| Formula | System | Method | Remark | Areal density of contacts between zirconium in the film and niobium in the electrode [per nm²] | Minimum distance between Zr in the film and Nb in the electrode [Å] | Interatomic distance averaged over Zr(film)···Nb(electrode) contacts [Å] |
|---|---|---|---|---|---|---|
| shorted capacitor of polar (Pca21) Hf0.5Zr0.5O2 (001) on Ti-ended TiN(111) and under Nb-ended NbN(111) | 8 cation planes thick, ordered alloy, rock-salt TiN and rock-salt NbN strained to fit the film, abrupt single-domain model, polarization counted from cubic fluorite, polarized toward the top interface, at the interface that the polarization points toward | r2SCAN+rVV10 | not checked against measurements; an electrode reconstructed; the film reconstructed here | 12.6 | 2.96 | 3.22 |